DFT results

Within HSE06 ΔSCF on r²SCAN geometries, the Ta-Cl pair (Ta_{Zr}–Cl_{O}) in monoclinic ZrO2 (P21/c, no. 14) (charge -2, on the O site with 3 Zr at 2.05 to 2.16 Å, atom: Ta with 5 O at 2.02 to 2.22 Å, 1 Cl at 2.46 Å and 1 Zr at 2.71 Å, part of the defect) (remark: such values missed their lab check, which had only other elements; the frozen core may make Ta's shifts 10 to 20% too large) is found to have a ΔE_B(Ta 4f) relative to Ta_Zr (q = +1) of -4.96 eV. Within RPBE at r²SCAN's lattice, the Cl-Be pair (Cl_{O}–Be_{Ga}) in monoclinic Ga2O3 (charge +2, at a 4-fold site of Ga and a 3-fold site of O, C1 symmetry) (remark: the ground state's spin is unsure) is found to have a mean Be–O distance (defect Be to 3 O neighbours) of 1.589 Å and a chlorine–oxygen bond distance in the defect center of 1.703 Å. Within rev-vdW-DF2, the band of the O-H stretch of weakly hydrogen-bonded OH bonded to two Hf (the higher in wavenumber of 2 such; one mode per cell) at the reacting site before the step O-HfCl3* + H2O → O-HfCl2(OH)* + HCl (earlier: HfCl4 binds at O-H and loses Cl as HCl) on a-HfO2 terminated by OH at an areal density of 6.7 nm⁻² (1.2 nm² cell) (remark: one small patch, and a learned potential made the glass) is found to have a mean bond distance of the stretching bonds of 0.976 Å. An O atom (bonded to 4 Zn; 3.14 Å from the defect) at an O vacancy holding one H (charge -1; as H on metal; the missing O was bonded to 1 In and 3 Zn; nearest metals Zn at 1.9 Å, Zn at 2.0 Å, Zn at 2.1 Å, In at 2.2 Å and Zn at 3.1 Å) in amorphous In-Zn mixed oxide with a molar In-to-Zn ratio of 1:3 was studied in r²SCAN (remark: not checked against measurements; a learned potential made the glass; it may ionize in a larger cell; metals trap two of the electrons, and in HSE06 such forms are almost never as stable as charge +1; without the cell's charged background, about 0.2 eV higher per unit of positive charge; with the core hole its sign may differ), where its initial-state O 1s binding energy relative to the average for oxygen in the defect-free film equals 0.11 eV and its initial-state chemical shift of the O 1s XPS binding energy from the same atom's defect-free value equals 0.17 eV.